Computed values

a-HfO₂ with OH coverage of 6.7 nm⁻², C atom (in C7H12HfNO; bonded to H, 2 C and Hf; one of 5 alike) of the adsorbed product of the step O-Hf(C5H5)(NMe2)2* + H2O → O-Hf(C5H5)(NMe2)(OH)* + HNMe2 (earlier: HfCp(NMe2)3 binds at O-H and loses NMe2 as HNMe2), surface coverage 0.84 nm⁻² by r2SCAN+rVV10 (remark: one small patch, and a learned potential made the glass; the product may have lower forms) → interatomic distance between bonded C and H atoms 1.08 Å, shortest C–C bond 1.41 Å, d_max(C–C) 1.42 Å, interatomic distance between bonded C and Hf atoms 2.52 Å, z coordinate relative to the highest non-hydrogen atom of the slab without adsorbate 2.2 Å
initially unpassivated tungsten (100) surface with fluorine adsorbed to an areal density of 30.0 atoms/nm², surface area of 0.80 nm² per cell by r2SCAN+rVV10 (remark: a rebuilt layer, which a real surface needn't reach; r2SCAN+rVV10's magnetism here may be an artefact) → mean QTAIM (Bader) atomic charge of added F bonded to 2 W -0.69 e, mean F-W bond length for added F bonded to 2 W 2.105 Å
W_Ga-doped α-Ga₂O₃ (R-3c) at 6.25% Ga-site occupancy (2.6×10^21 cm^-3), without spin-orbit coupling, periodic arrangement of neutral dopant atoms, undoped bulk r2SCAN cell dimensions by TASK on r2SCAN geometries (remark: not checked against measurements) → average energy of the spin-minority W d-derived level within the conduction band, referenced to the valence-band maximum 7.24 eV, minimum energy of the minority-spin W d band within the conduction band, measured from the valence-band edge 6.93 eV, upper edge of the minority-spin W d resonance in the conduction band relative to the VBM 7.56 eV, electron occupancy of the spin-down (minority) W d level in the conduction band 0.0 %, W weight of the minority-spin W d level in the CB 68 %
the reaction CoH(PF3)4* → Co(PF3)4* + H* on Co/Si-terminated CoSi(100) precovered with 3.8 I per nm², 1.56 nm² cell by RPBE//rev-vdW-DF2 (remark: the search may have missed a lower arrangement of the layer; the clean surface's value is doubtful) → ΔE_a,app (covered − clean), with gas-phase reference states 0.97 eV
diamond-cubic Ge (No. 227), C–As defect pair (C_{Ge}–As_{Ge}), spin magnetic moments of 1 and 0 μB in charge states 0 and -1, respectively by r²SCAN (remark: the pair isn't bound at some charges; such values missed their lab check) → free-to-bound emission linewidth at 0 K (hole capture in charge state -1) 0.12 eV
MoN (No. 62), Cl hopping between interstitial positions, stable configuration: substitutional Cl on the N sublattice plus the ejected N atom by RPBE on rescaled r2SCAN geometries (remark: not checked against measurements; the small cell strains the interstitial, raising its energy; the small cell strains the saddle, raising its energy; an unconverged hop may be higher; a lower path may have been missed) → migration energy E_m along [010] excluding zero-point energy 4.56 eV, E_m along [010] (incl. r2SCAN ZPE) 4.55 eV
surface-bound SiH on the (100) facet of iridium, in-plane cell area 1.19 nm² by optB88-vdW//rev-vdW-DF2 (remark: a forced packing, past saturation) → average formation energy per adsorbed species at 14.3 per square nanometre, relative to SiH₄ and H₂ in the gas phase -1.42 eV
W(CH₃O)₂Br₃ + CH₃OH → W(CH₃O)₃Br₂ + HBr (gas-phase protonolysis) by transition-state theory with Eckart tunneling on r2SCAN-D4//ωB97X-D3(BJ) (remark: the same calculation in ωB97M-V missed its lab check on rates; overstated, as the saddle lies below the reactants; strong spin-orbit coupling is left out) → log10 of the high-pressure-limit rate constant (cm³ molecule⁻¹ s⁻¹) at 100 °C -13.8, log10 of the high-pressure-limit rate constant (cm³ molecule⁻¹ s⁻¹) at 200 °C -14.0, log10 of the high-pressure-limit rate constant (cm³ molecule⁻¹ s⁻¹) at 300 °C -14.1, log10 of the high-pressure-limit rate constant (cm³ molecule⁻¹ s⁻¹) at 400 °C -14.1